Calculated properties

compound, space group, system, functional, remark, energy of formation [eV]
Mg₄IrCu₃, P4/mmm, "neutral Cu-site vacancy (site 3 of 3), pure-element reservoirs, 32-atom supercell", DFT (r2SCAN), -, 0.3
Pb7S5SeTe, Imm2, "neutral Se interstitial, 28-atom cell, from the pure elements", DFT (r2SCAN), doubtful: the cell may not be fully relaxed, 1.2
CrPd4Au4, I4/mmm, "neutral Cr-on-Pd antisite, 27-atom cell, from the pure elements", DFT-PBEsol, not the ground state, 0.6
Ti₄WAl₂C₃, R3m, "neutral Al-site vacancy (next to 6 Al and 6 Ti), pure-element reservoirs, 40-atom supercell", MACE-MPA-0 (machine-learned potential), -, 2.4
BaAu₃Bi₃, P6₃/m, "neutral Ba antisite on the Bi site, pure-element reservoirs, 28-atom supercell", r2SCAN+D3(BJ)-ATM, doubtful: it includes the strain energy of another functional's geometry, -2.0
Tl₂ZnSiTe₄, I4̄2m, "neutral Tl-site vacancy, pure-element reservoirs, 32-atom supercell", DFT (r2SCAN), -, 1.3
ZrPd₁₄Au, P4/mmm, "neutral Pd-site vacancy (site 1 of 5), pure-element reservoirs, 32-atom supercell", DFT (r2SCAN), -, 1.7
Pb₂CdS₃, P3̄m1, "neutral Cd-site vacancy, pure-element reservoirs, 24-atom supercell", vdW-DF-cx, doubtful: it includes the strain energy of another functional's geometry, 2.5
ZrNbGe2Sb2, P4mm, "neutral Zr-on-Ge antisite, 24-atom cell, from the pure elements", hybrid DFT (HSE06), doubtful: it includes the strain energy of another functional's geometry, 1.9
MoIr₃O₈, R3̄, "neutral O-site vacancy (next to 2 Ir and 1 Mo), pure-element reservoirs, 24-atom supercell", DFT-PBEsol, -, 4.1
Zn₃InFeO₆, R3m, "neutral O-site vacancy (site 5 of 6), pure-element reservoirs, 33-atom supercell", DFT-PBEsol, not the ground state, 4.2
MgCu2P2O8, C2, "neutral O vacancy (site 3 of 4), 52-atom cell, from the pure elements", r2SCAN+D3(BJ), doubtful: it includes the strain energy of another functional's geometry, 3.9